Computed values

compound  symmetry  theory  highest infrared-active longitudinal optical mode frequency [cm-1]
CuAlGeSe4  I-4  r²SCAN  374
CuCrO2  R-3m  r2SCAN+U and HSE06  771
LiGa(SeO3)2  I-42d  r²SCAN  856
pyrite-type ZnSe2  -  r²SCAN  183
HfVO4  C2/m  r2SCAN+U and HSE06  1029
CsI2Br  Pnma  r2SCAN and r2SCAN+rVV10  178
SrCd2P2  P-3m1  r²SCAN  293
InVTe2O8  P21/c  r2SCAN and r2SCAN+rVV10  992
SnNb2O6  R3m  r²SCAN  936
BaYCuSe3  Cmcm  r2SCAN and r2SCAN+rVV10  244
MgAl2O4  P3m1  r²SCAN  859
Cu2In2TeS3  C2  r²SCAN  322